First-principles data

crystal; symmetry; system; method; computed lowest direct band-gap energy E_dir [eV]
MoH3F3; R3m; under 12 GPa; DD-RSH-CAM; 6.218